First-principles data

Formula  Case  Functional  Remark  ⟨d⟩ of the stretching bonds [Å]
Si(100)-2×1 saturated with one OH and one H per dimer (OH groups aligned on one side of the row)  band of the Si-O stretch of O bonded to Hf and Si (mixed with the Hf-O stretch of O bonded to Hf and Si; one mode per cell) at the reacting site after the step O-H* + HfCl4 → O-HfCl3* + HCl, A_cell = 1.2 nm²  rev-vdW-DF2  the product may have lower forms  1.666
SiO2(101) (α-cristobalite, 4.9 single silanols/nm²)  band of the antisymmetric C-H stretch of CH3 bonded to C (2 modes per cell) at the reacting site after the step O-H* + Ru(EtCp)(dmpd) → O-Ru(EtCp)* + Hdmpd (dmpd = 2,4-dimethylpentadienyl), A_cell = 1.6 nm²  GGA-PBEsol  the product may have lower forms  1.103
β-Si3N4(0001) surface terminated with 6.0 NH2 and 6.0 NH per nm²  band of the antisymmetric N-H stretch of weakly hydrogen-bonded NH2 bonded to Si (7 modes per cell) at the reacting site before the step N-H* + MoCl5 → N-MoCl4* + HCl, A_cell = 1.5 nm²  rev-vdW-DF2  -  1.021
(110)-oriented germanium with hydrogen surface termination outside the reaction site  band of the symmetric Si-H stretch of SiH3 bonded to Ge (one mode per cell) at the reacting site before the step SiH3* → SiH* + H2(g) (at two bonded surface atoms (Ge-SiH3 and Ge-H)), A_cell = 1.4 nm²  rev-vdW-DF2  -  1.497